Calculated properties

| Compound | Theory | Remark | Segregation energy relative to the same defect in bulk CuAl2 (negative = favourable) [eV] |
|---|---|---|---|
| diffusion of the interstitial F along the Σ5 (310)[001] symmetric tilt grain boundary in θ-CuAl2 | r²SCAN | not checked against measurements | -0.10 |